{"formula": "RuPSe", "sg": "P2_1/c, no. 14", "xc": "PBEsol", "volume [Å³/atom]": 16}
{"formula": "GaMgP", "sg": "P4/nmm, no. 129", "xc": "r2SCAN", "volume [Å³/atom]": 19}
{"formula": "Zn4YCa", "sg": "Immm, no. 71", "xc": "r2SCAN+SOC", "volume [Å³/atom]": 21}
{"formula": "AlNbTi2C2", "sg": "P3m1, no. 156", "xc": "MACE-MPA-0 (machine-learned potential)", "volume [Å³/atom]": 13}
{"formula": "Ni2PdGe4", "sg": "R-3m, no. 166", "xc": "r2SCAN+rVV10", "volume [Å³/atom]": 15}
{"formula": "LiGeNO", "sg": "Pmmn", "xc": "MACE-MPA-0+D3(BJ) (machine-learned potential)", "volume [Å³/atom]": 9}
{"formula": "Ga2TeSe", "sg": "Pm, no. 6", "xc": "LDA", "volume [Å³/atom]": 27}
{"formula": "AlCuSeTe", "sg": "Cc, no. 9", "xc": "PBEsol", "volume [Å³/atom]": 24}
{"formula": "Zn3BeS2Se2", "sg": "Amm2, no. 38", "xc": "r2SCAN+rVV10", "volume [Å³/atom]": 20}
{"formula": "MoWGe4", "sg": "C2/m, no. 12", "xc": "SevenNet-0 (machine-learned potential)", "volume [Å³/atom]": 15}
{"formula": "Al2AgO3Br", "sg": "Cm, no. 8", "xc": "HSE06", "volume [Å³/atom]": 15}
{"formula": "HfSnS2Te2", "sg": "P3m1", "case": "+3% uniaxial strain along [11-20]", "xc": "rev-vdW-DF2", "volume [Å³/atom]": 28}
{"formula": "Sn2BaGe2", "sg": "I4/mmm, no. 139", "xc": "r2SCAN", "volume [Å³/atom]": 29}
{"formula": "Sc3As2S", "sg": "Immm, no. 71", "case": "at 10 GPa", "xc": "r2SCAN+D3(BJ)", "volume [Å³/atom]": 18}
{"formula": "Hg5S3Se2", "sg": "R3m, no. 160", "xc": "Stillinger-Weber (force field)", "volume [Å³/atom]": 26}
{"formula": "Ga5InP5Sb", "sg": "P3m1, no. 156", "case": "-1.2% biaxial strain in the (0001) plane", "xc": "optB88-vdW", "volume [Å³/atom]": 23}
{"formula": "TaNbMoMn", "sg": "Imm2", "xc": "r2SCAN+rVV10", "volume [Å³/atom]": 15}
{"formula": "CdZnSSe", "sg": "Cm, no. 8", "xc": "r2SCAN", "volume [Å³/atom]": 24}
{"formula": "ReMoSi", "sg": "P-62m, no. 189", "xc": "TPSS", "volume [Å³/atom]": 14}
{"formula": "Zn2BeSeTeS", "sg": "Cm, no. 8", "xc": "r2SCAN", "volume [Å³/atom]": 22}
{"formula": "Hf2Ge", "sg": "I4/mcm, no. 140", "xc": "PET-OMat-S (machine-learned potential)", "volume [Å³/atom]": 19}
{"formula": "Ir5Ta", "sg": "Cmmm, no. 65", "case": "+1.5% biaxial strain in the (001) plane", "xc": "SevenNet-0 (machine-learned potential)", "volume [Å³/atom]": 15}
{"formula": "AgGeTaO5", "sg": "C2/c, no. 15", "xc": "MACE-MPA-0 (machine-learned potential)", "volume [Å³/atom]": 14}
{"formula": "SnPb2Mg2S5", "sg": "R3m, no. 160", "xc": "r2SCAN", "volume [Å³/atom]": 23}